SiH2(NEt2)2 adsorbed on bare TiN(100), molecular adsorbate, areal density 0.56 nm⁻²
functional: vdW-DF2
shortest adsorbate–surface Si–N distance: 1.79 angstrom